Within PET-OMat-S (machine-learned potential), the (311) surface plane of blue gold (AuIn2) (d_slab = 5.9 Å) is found to have a surface energy per unit area of 0.6 J/m2. The (100) surface of CdIn2GeAs4 (I-42m) (6.0 Å film) was studied in MACE-MPA-0+D3(BJ) (machine-learned potential), where its surface energy per unit area equals 0.9 J/m2.